DFT results

Compound & Space group & Case & Method & Formation enthalpy [eV] \\
\hline
La5P4Sb & No. 12 & neutral lanthanum vacancy (V_La) (next to 6 P), 30-atom cell, from the pure elements & PET-OMAD-S (machine-learned potential) & 4.40 \\